DFT results

DFT (PBE) gives Bi_{S} (next to 3 Cd and 1 Hg) in Cd2 Hg4 S3 Te3 (P3m1) (1 in 9) a computed ε(lowest unoccupied) − ε(highest occupied) of 0.000 eV.
PBE0@PBE predicts that C_{N} (site 1 of 8) in Ge3 N8 Si3 (Pm) (1 in 16) has a computed ε(lowest unoccupied) − ε(highest occupied) of 2.561 eV, a net spin magnetisation per cell of 1 μ_B and a largest on-site spin moment of 0.234 μ_B.
HSE06 hybrid DFT gives Bi substituting for Se (site 4 of 4) in MnZn5Se6 (Pmm2) (1 in 12) (remark: doubtful: the step to a band edge, which was taken from another method's bands, may not hold here) a computed ε(lowest unoccupied) − ε(highest occupied) of 0.000 eV.
PBE+D3(BJ) gives a neutral Mo vacancy in WMoS3Se (P3m1) (24-atom cell) (remark: doubtful: the moment doesn't fit the electron count, so bands are partly filled on this k-mesh) a computed ε(lowest unoccupied) − ε(highest occupied) of 0.000 eV.
DFT (PBE) gives a neutral Si vacancy (site 1 of 11) in Ge5Si11 (Pm) (32-atom cell) a computed ε(lowest unoccupied) − ε(highest occupied) of 0.000 eV.
DFT (PBE) gives Mo1 O12 W3 (P4mm) a computed ε(lowest unoccupied) − ε(highest occupied) of 0.160 eV.
DFT (PBEsol) predicts that Vac_{Lu}[0] in LuAlO3 (lutetium orthoaluminate) (R3c) (40-atom cell) has a computed ε(lowest unoccupied) − ε(highest occupied) of 0.000 eV.
rev-vdW-DF2 gives half-Heusler lanthanum platinum bismuthide a computed ε(lowest unoccupied) − ε(highest occupied) of 0.000 eV.
PBE0 gives Se substituting for I in CsICl2 (R-3m) (1 in 8) a computed ε(lowest unoccupied) − ε(highest occupied) of 1.962 eV, a net spin magnetisation per cell of 1 μ_B and a largest on-site spin moment of 0.498 μ_B.
HSE06 hybrid DFT gives I substituting for S in AlPS4 (I222) (4.17% I) a computed ε(lowest unoccupied) − ε(highest occupied) of 1.357 eV and a largest on-site spin moment of 0.233 μ_B.
DFT (PBE) predicts that Lu substituting for Zr in ZrSe2 (P-3m1) (under +0.75% of biaxial strain in the (0001) plane, 11.1% Lu) has a computed ε(lowest unoccupied) − ε(highest occupied) of 0.000 eV.
DFT (PBE) predicts that chalcopyrite CGSe has a computed ε(lowest unoccupied) − ε(highest occupied) of 0.000 eV.
DFT (PBE) predicts that Sn_{Sb} in marcasite-type ruthenium diantimonide (6.25% Sn) has a computed ε(lowest unoccupied) − ε(highest occupied) of 0.000 eV.
HSE06 hybrid DFT gives Bi substituting for Se (6-fold site) in BaTiSe2H2 (Pmm2) (1 in 8) (remark: doubtful: the moment doesn't fit the electron count, so bands are partly filled on this k-mesh) a computed ε(lowest unoccupied) − ε(highest occupied) of 0.000 eV, a net spin magnetisation per cell of 0.749 μ_B and a largest on-site spin moment of 0.224 μ_B.
PBE+D4 gives Sb_{Te} (site 1 of 4) in Cd5 Se1 Te4 (R3m) (25% Sb) a computed ε(lowest unoccupied) − ε(highest occupied) of 0.000 eV.
DFT (PBE) gives P substituting for O (next to 3 Cd and 1 Zn) in CdZnO2 (R3m) (1 in 14) a computed ε(lowest unoccupied) − ε(highest occupied) of 0.000 eV.
DFT (PBEsol) predicts that a neutral Cd vacancy (site 3 of 3) in Cd3HgSe2Te2 (P3m1) (32-atom cell) has a computed ε(lowest unoccupied) − ε(highest occupied) of 0.000 eV.
AM05 predicts that Si_{Al} in Al1 As2 In2 Sb1 (P3m1) (1 in 4) has a computed ε(lowest unoccupied) − ε(highest occupied) of 0.000 eV.
revPBE predicts that Al_{Sb}[0] (site 2 of 2) in Al2 As1 Ga2 P1 Sb2 (Pm) (32-atom cell) has a computed ε(lowest unoccupied) − ε(highest occupied) of 0.000 eV.
SCC-DFTB (tight binding) gives Vac_{Si}[0] in BC8 elemental silicon (32-atom cell) a computed ε(lowest unoccupied) − ε(highest occupied) of 0.000 eV.
DFT (PBEsol) predicts that Cd substituting for In (site 2 of 2) in In2Ga3As5 (Cm) (1 in 6) has a computed ε(lowest unoccupied) − ε(highest occupied) of 0.000 eV.
DFT (PBEsol) gives a neutral Mg-on-Si antisite in Mg2SnSiN4 (C2) (32-atom cell) a computed ε(lowest unoccupied) − ε(highest occupied) of 0.000 eV.
r2SCAN+D3(BJ) gives Sn_{Se}[0] (site 5 of 6) in Hf1 Pt1 Se6 Sn1 (P3m1) (36-atom cell) a computed ε(lowest unoccupied) − ε(highest occupied) of 0.000 eV.
DFT (PBE) predicts that Vac_{In}[0] (site 3 of 4) in As7 Ga3 In4 (Cm) (42-atom cell) has a computed ε(lowest unoccupied) − ε(highest occupied) of 0.000 eV.